Calculated properties

MnPt5 in Cmmm
functional: DFT-PBEsol
lattice parameter a: 3.876 angstrom
b-axis lattice constant: 11.67 angstrom
cell parameter along the c axis: 3.895 angstrom
density: 19.41 g/cm3
avg. NN distance r$_{NN}$: 2.712 angstrom

Pt1 S8 Sn2 V1 in P$\bar{3}$m1, No. 164
functional: DFT-HSE06
largest single-site spin moment (m$_{max}$): 1.197 μB